compound & symmetry & functional & remark & formation energy [eV per atom] \\
\hline
In₂Zr₃ & R3̄m, No. 166 & r²SCAN & - & -0.29 \\
AgAsI₆Li₂ & R3̄, No. 148 & MACE-MPA-0 (machine-learned potential) & - & -0.73 \\
B₆VW₄ & Cmmm, No. 65 & GGA-PBEsol & - & -0.51 \\
CrV₄ & R3̄m, No. 166 & HSE & doubtful: it includes the strain energy of another functional's geometry & 0.16 \\
COP₂Se₂ & P2₁2₁2₁, No. 19 & r2SCAN+D3(BJ) & - & 0.46 \\
AuPt₃ & Cmmm, No. 65 & r2SCAN-L & - & 0.04 \\
AsB₄In₃N₆ & R3m, No. 160 & PET-MAD-S 1.6 (machine-learned potential) & - & 0.02 \\
ordered CdSn₀.₅Ge₀.₅P₂ & P1, No. 1 & r²SCAN & doubtful: it includes the strain energy of another functional's geometry & -0.12 \\